When a Cd-on-Sn substitution in rutile SnO2 in P4_2/mnm (M_tot = 2 μ_B at q = 0, M_tot = 1 μ_B at q = -1) is calculated with HSE06, the acceptor ionization energy (0/−1) is 0.92 eV and the E_c − ε(0/−1) is 1.94 eV. When the reactant complex (RC) for the insertion reaction WOCl4 + GeH2 → WO(GeH2Cl)Cl3 in the gas phase (multiplicity: singlet) is calculated with PW6B95-D3(BJ)//ωB97X-D3(BJ) (remark: not checked against measurements), the 298 K enthalpy referenced to the isolated reactants is -108.9 kJ/mol. We ran r2SCAN molecular dynamics on one impact of a neutral 50 eV Ar atom on hydroxylated m-HfO2(-111) (terminal OH 2.3 nm⁻², bridging OH 2.3 nm⁻²) with 4.6 nm⁻² of OH then replaced by F (incidence normal to the surface, impact site 0.1 Å from the uppermost Hf atom, passing 1.88 Å from F sitting 0.6 Å above the top and 0.10 Å from Hf sitting 0.4 Å below the top, target at 0 K) (remark: the pseudopotentials make the closest collision's repulsion too high; one trajectory, not a mean) and found that its highest single-atom fluorine recoil energy in the target is 0.66 eV. We ran r2SCAN+rVV10 on r2SCAN geometries on cleavage along the (001) plane of RuO2 in P4_2/mnm (rutile-type, interlayer spacing 1.55 Å at the cleavage plane, Ru and O in the top layer of each surface) (remark: not checked against measurements; alternating moments, which are left out, would lower it) and found that its unrelaxed work of separation (both surfaces combined) is 5.77 J/m^2 and its σ_max of the rigid traction–separation curve (estimated at the r²SCAN peak position) is 48.5 GPa. We ran HSE06 on r2SCAN geometries on an O atom (neighbours Ga at 1.99 Å (which has 6 O), Ga at 2.01 Å (4 O), Zn at 2.08 Å (4 O), Ga at 2.17 Å (5 O); 2.62 Å from the defect) at an O vacancy (charge +1; the missing O was bonded to 2 Ga and 1 Zn; nearest metals Ga at 1.7 Å, Ga at 1.8 Å, Zn at 2.1 Å, Zn at 3.1 Å and Ga at 3.3 Å) in a-GaZnO (Ga:Zn = 2:1) (remark: a learned potential made the glass; this form is never the stable one in HSE06) and found that its site-projected s spin magnetisation (PAW sphere) is 0.010 electrons and its atomic p spin population (PAW sphere) is 0.090 electrons. We ran r2SCAN on InSb (F-43m) with Bi on 3.12% of the Sb sites (4.5×10²⁰ cm⁻³) (periodic array of neutral dopants, at the undoped r2SCAN+rVV10 lattice, no spin-orbit coupling) (remark: not checked against measurements) and found that its computed band gap E_g of the undoped host is 0.106 eV and its computed doped-supercell band gap (filled to empty bands, sampled k-points) is 0.066 eV. We ran PBEsol on Ce-doped polar orthorhombic Hf0.5Zr0.5O2 (Pca2₁) with Ce on 12.5% of cation sites ((111) thin film, in-plane biaxial strain 0%, one Hf14Zr14Ce4O64 quasirandom supercell, homogeneous ferroelectric switching along the Pbcm path in which O²⁻ penetrates the cation planes) (remark: not checked against measurements) and found that its ferroelectric switching energy barrier is 152.3 meV per formula unit, its energy of the switched state referenced to the as-built state, dopants staying on the same sites is 0.1 meV per formula unit and its ferroelectric polarization P_s along c, half of the total reversal 2P_s is 71.1 μC cm⁻². We ran transition-state theory with Eckart tunneling on r2SCAN-D4//ωB97X-D3(BJ) on TaH2(CH3)Cl2 + H2 → TaH3Cl2 + CH4 (gas-phase protonolysis) (remark: the same calculation in ωB97M-V missed its lab check on rates) and found that its log10 of the high-pressure-limit rate constant (cm³ molecule⁻¹ s⁻¹) at 100 °C is -21.7, its log10 of the high-pressure-limit rate constant (cm³ molecule⁻¹ s⁻¹) at 200 °C is -19.7, its log10 of the high-pressure-limit rate constant (cm³ molecule⁻¹ s⁻¹) at 300 °C is -18.4 and its log10 of the high-pressure-limit rate constant (cm³ molecule⁻¹ s⁻¹) at 400 °C is -17.4.